First-principles data

| formula | space group | case | functional | summed spin population Σρ(Mn) [electrons] | summed spin population Σρ(O) [electrons] | summed spin population Σρ(Sn) [electrons] |
|---|---|---|---|---|---|---|
| rutile SnO2 | P42/mnm | Mn on Sn's site, charge -1, spin 2, about C2h symmetry | PBEsol on HSE06 geometries | 3.57 | 0.33 | 0.10 |